Calculated properties

Calculations on an In atom (bonded to 6 O; 2.73 Å from the defect) at interstitial H (charge -1; as a hydroxyl; nearest metals In at 2.6 Å, In at 2.7 Å, Ga at 2.8 Å, In at 2.8 Å and In at 3.0 Å) in amorphous InGaZnO4 cooled from the melt at 270 K/ps with LAK on r2SCAN geometries (remark: such values missed their lab check, which had only other elements; a learned potential made the glass; metals trap two of the electrons, and in HSE06 such forms are almost never as stable as charge +1; includes a lasting rearrangement of the glass) yield a quadrupole coupling C_Q of ¹¹⁵In of -393 MHz. With LAK on r2SCAN geometries, we obtain for an In atom (bonded to 5 O; 2.59 Å from the defect) at an O vacancy holding two H (charge +2; as one H on metal and a hydroxyl; the missing O was bonded to 4 In; nearest metals In at 1.9 Å, In at 2.2 Å, In at 2.3 Å, In at 2.5 Å and In at 3.7 Å) in In2O3 in the amorphous state (remark: such values missed their lab check, which had only other elements; a learned potential made the glass; the sign means little, as η is near 1) a quadrupole coupling C_Q of ¹¹⁵In of 259 MHz. With HSE06 on r2SCAN geometries, we obtain for an In atom (with a share of the trapped electrons; neighbours O at 2.16, 2.27, 2.35 and 2.45 Å; nearest metal In at 2.91 Å; 2.9 Å from the defect) at interstitial H (charge -1; as a hydroxyl; nearest metals Zn at 2.4 Å, Ga at 2.9 Å, In at 2.9 Å, In at 2.9 Å and In at 3.0 Å) in amorphous mixed oxide of indium, gallium and zinc in the atomic proportions 2:1:1 (remark: such values missed their lab check, which had only other elements; a learned potential made the glass; it may ionize in a larger cell; metals trap two of the electrons, and in HSE06 such forms are almost never as stable as charge +1) a quadrupole coupling C_Q of ¹¹⁵In of -318 MHz and a field-gradient asymmetry η of 0.33.